First-principles data

alpha-quartz germanium(IV) oxide was studied in derived from AFQMC on cohesion (with the RPA's size correction), where its correlation part of the cohesive energy equals 2.04 eV per atom.

Bi2O2(SO3) in P1 was studied in derived from AFQMC on cohesion (with the RPA's size correction), where its correlation part of the cohesive energy equals 2.48 eV per atom.

Within derived from AFQMC on cohesion (with the RPA's size correction), Rb₂TeS₄ in C2/m is found to have a correlation part of the cohesive energy of 1.64 eV per atom.

BaAl₂Sb₂O₇ in R32 was studied in derived from AFQMC on cohesion (with the RPA's size correction), where its correlation part of the cohesive energy equals 1.98 eV per atom.

CdO in Fm-3m was studied in derived from AFQMC on cohesion (with the RPA's size correction), where its correlation part of the cohesive energy equals 1.73 eV per atom.

NaAlO2 in Fd-3m was studied in derived from AFQMC on cohesion (with the RPA's size correction), where its correlation part of the cohesive energy equals 1.59 eV per atom.

CuMg₂InS₄ in I4̄2m was studied in derived from AFQMC on cohesion (with the RPA's size correction), where its correlation part of the cohesive energy equals 1.37 eV per atom.

Within derived from AFQMC on cohesion (with the RPA's size correction), post-perovskite aluminum(III) oxide is found to have a correlation part of the cohesive energy of 1.96 eV per atom.

RbAlO₂ (rubidium aluminate) in Fd3̄m was studied in derived from AFQMC on cohesion (with the RPA's size correction), where its correlation part of the cohesive energy equals 1.65 eV per atom.

Within derived from AFQMC on cohesion (with the RPA's size correction), ordered Cd₀.₅Zn₀.₅Se₀.₅S₀.₅ in R3m is found to have a correlation part of the cohesive energy of 1.12 eV per atom.

Within derived from AFQMC on cohesion (with the RPA's size correction), RbKS2 in P-62m is found to have a correlation part of the cohesive energy of 1.22 eV per atom.

Within derived from AFQMC on cohesion (with the RPA's size correction), LiSiBO₄ in I4̄ is found to have a correlation part of the cohesive energy of 1.77 eV per atom.

CsLi₂Sb in Pmmn was studied in derived from AFQMC on cohesion (with the RPA's size correction), where its correlation part of the cohesive energy equals 1.09 eV per atom.

BaMg2(PO4)2 in R-3 was studied in derived from AFQMC on cohesion (with the RPA's size correction), where its correlation part of the cohesive energy equals 1.90 eV per atom.

Within derived from AFQMC on cohesion (with the RPA's size correction), CuZn₂GaTe₄ in I4̄2m is found to have a correlation part of the cohesive energy of 1.38 eV per atom.

Within derived from AFQMC on cohesion (with the RPA's size correction), ordered Mg₀.₇₅Zn₀.₂₅S in P4̄3m is found to have a correlation part of the cohesive energy of 1.10 eV per atom.

Within derived from AFQMC on cohesion (with the RPA's size correction), Na₃AsS₄ (sodium tetrathioarsenate) in I4̄3m is found to have a correlation part of the cohesive energy of 1.42 eV per atom.

CuZn2AlTe4 in I-42m was studied in derived from AFQMC on cohesion (with the RPA's size correction), where its correlation part of the cohesive energy equals 1.37 eV per atom.

RbKS in Pnma was studied in derived from AFQMC on cohesion (with the RPA's size correction), where its correlation part of the cohesive energy equals 1.04 eV per atom.

Within derived from AFQMC on cohesion (with the RPA's size correction), SrAgTeF in P4/nmm is found to have a correlation part of the cohesive energy of 1.38 eV per atom.

Within derived from AFQMC on cohesion (with the RPA's size correction), Sr₃Al₂O₆ (tristrontium aluminate) in I4/mmm is found to have a correlation part of the cohesive energy of 1.86 eV per atom.